DFT results

When RhH [Fm-3m] is calculated with RPBE//rev-vdW-DF2 (remark: not checked against measurements), the G_f at 200 °C vs. solid Rh and H₂ gas at 1 bar (harmonic) is 0.201 eV atom⁻¹, the G_f at 300 °C vs. solid Rh and H₂ gas at 1 bar (harmonic) is 0.224 eV atom⁻¹ and the G_f at 400 °C vs. solid Rh and H₂ gas at 1 bar (harmonic) is 0.246 eV atom⁻¹. We ran r2SCAN+rVV10//rev-vdW-DF2 on BH₃(a) → BH₂(a) + H(a) on the Co(0001) facet (remark: the same calculation in rev-vdW-DF2 missed its lab check) and found that its activation barrier relative to the adsorbed reactant is 0.33 eV and its E_TS relative to the gas-phase reactant is -2.11 eV. We ran ωB97M-V//ωB97X-D3(BJ) on gaseous Si2H4 (name: disilene) (remark: not checked against measurements) and found that its VDE of the anion is 1.68 eV. When the gas-phase dissociative ionization e⁻ + SrS → Sr + S⁺ + 2 e⁻ is calculated with PBE0-D3(BJ)//ωB97X-D3(BJ) (remark: not checked against measurements), the thermochemical threshold E_th(0 K) is 14.06 eV. We ran transition-state theory on optB88-vdW//r2SCAN+rVV10 on MoO2Cl2 adsorbed on a full inhibitor layer of bis(dimethylamino)dimethylsilane (bound by SiMe2(NMe2)2 + H* → SiC4H12N* + C2H7N; 2.1 per nm²), less one molecule per cell, on amorphous SiO2 with 4.1 OH per nm² (1.45 nm² cell) (remark: not checked against measurements; a better pose may have been missed; one patch of a glass that a learned potential made; the reference layer relaxed to a lower form; the slab has a lower form; with estimated vibrations) and found that its E_a(molecular desorption, 400 °C) in the Arrhenius rate law is 0.70 eV, its log10(k_des/s⁻¹) for molecular desorption at 250 °C is 11.2 and its log10(k_des/s⁻¹) for molecular desorption at 400 °C is 12.7. We ran HSE06 on r2SCAN+rVV10 geometries on a vacuum-separated HfO₂ (100) slab containing 6 cation planes and constructed from the antipolar orthorhombic structure (space group Pbca) (reference cell for hkl: 10.0 × 5.2 × 5.0 Å, adsorbate loading per face: 2 NH₃ per 26 Å²) (remark: not checked against measurements; the lowest empty level may be a vacuum state; sensitive to the arrangement of H; the k-mesh can miss a band edge) and found that its electron affinity χ (two-surface average) is 0.64 eV and its calculated bandgap energy (counting any surface states) is 4.83 eV. We ran DD-PBE0 on r2SCAN+rVV10 geometries on Ruddlesden-Popper Sr₃Ti₂O₇ with 1 La and 1 Na substituting for Sr per 2 formula units (energetically preferred among sampled configurations, mechanically free, P1 structure) (remark: not checked against measurements) and found that its calculated bandgap energy is 3.82 eV. When Al(CH₃CH(CH₂)CH₃)F₂* → Al(CH₃CH(CH₂)CH₃)F* + F* on the Al-terminated Al₃Ti(110) surface is calculated with rev-vdW-DF2, the TS Al···F distance (bond cleavage) is 3.10 Å, the imaginary frequency of the transition state (magnitude, rigid slab) is 125 cm⁻¹, the Q_ads^TS (Bader, net) is -1.46 e and the zero-point energy correction to the forward activation energy is -0.02 eV.